[PBEsol] CsCNS (space group Pnma, orthorhombic), (1 0 0) surface, slab thickness = 4.1 Å: ionization potential = 5.86 eV
[r2SCAN] PbSb2Te4, sheet: ionization potential = 5.26 eV
[HSE06] laurionite-type HPbOBr, (1 0 0) surface, slab thickness = 10.9 Å: ionization potential = 7.22 eV
[PBEsol] SiGeO4 (space group C222_1, orthorhombic), (1 1 0) surface, slab thickness = 10.0 Å (remark: doubtful: the cells may differ in a second way, such as a distortion that only some of them made, so their differences needn't come from the stated change): ionization potential = 8.08 eV
[PBE] Sc2CSe (space group R-3m), (11-20) surface, 7.0 Å film: ionization potential = 3.99 eV
[AM05] Ba2Mn2OSe2F2 (space group I4/mmm, tetragonal), (1 0 0) surface, slab thickness = 4.2 Å: ionization potential = 3.81 eV
[LDA] Cd2HgSTe2 (space group Imm2), (010) surface, 6.7 Å film: ionization potential = 5.27 eV
[rev-vdW-DF2] PbSe, (110)-oriented film, roughly 13 angstroms thick: ionization potential = 4.89 eV